First-principles data

r²SCAN gives RbZr2(AsO4)3 (space group R-3c) a quadrupole coupling size (Zr) of 7.48 MHz, a highest NQR line (Zr) of 2.25 MHz, a field gradient Vzz (As) of -0.84 ×10²¹ V/m², a field gradient's asymmetry (As) of 0.16, a quadrupole coupling size (As) of 6.34 MHz and a highest NQR line (As) of 3.18 MHz.